{"formula": "monoclinic MgZnPN₃", "sg": "Cc, monoclinic", "case": "In replacing Mg", "xc": "the study of a defect in HSE06 (with r2SCAN+rVV10's lattice and size correction)", "HSE06 depth of the In donor level below the CBM [eV]": 0.78, "E_A − E_VBM of the defect (HSE06) [eV]": 3.88, "HSE06 depth of the defect's deepest level from the nearer band edge [eV]": 0.78}
{"formula": "BiNb3O9", "sg": "P21", "case": "no spin", "xc": "DFT-r2SCAN", "cell volume per atom [A^3/atom]": 13.1}
{"formula": "Ge10O17", "sg": "P1", "xc": "DFT-r2SCAN", "ΔE_f [eV/atom]": -1.63}
{"formula": "tetragonal BaCoIrAs₂ (barium cobalt iridium arsenide)", "sg": "P4/nmm, tetragonal", "xc": "DFT-r2SCAN", "incompressibility [GPa]": 86}
{"formula": "orthorhombic Al₃BC", "sg": "Pnma, orthorhombic", "xc": "DFT-r2SCAN", "incompressibility [GPa]": 152}
{"formula": "orthorhombic NiSnO₃ (nickel tin oxide)", "sg": "Ibca, orthorhombic", "xc": "DFT-HSE06", "calculated E_gap [eV]": 2.91}
{"formula": "KSn2I4Br", "sg": "P21/c", "xc": "DFT-HSE06", "calculated smallest valence-to-conduction band separation at the same k-point [eV]": 2.95}
{"formula": "orthorhombic Hf₃Si₂As₄", "sg": "Pmmn, orthorhombic", "xc": "DFT-r2SCAN", "incompressibility [GPa]": 128}